First-principles data

crystal; space group; system; method; remark; quadrupole coupling eQVzz/h of ²⁷Al [MHz]; net spin on the atom (in its Voronoi cell) [electrons]
wurtzite AlN; P63mc; C on N's site next to Mg on Al's site, charge 0, spin 1, about Cs symmetry, nucleus: Al with 3 N at 1.86 to 1.90 Å and 1 C at 1.95 Å, 1.95 Å from the atom with the most spin; r2SCAN on HSE06 geometries; the ground state is unsure; 3.94; 0.002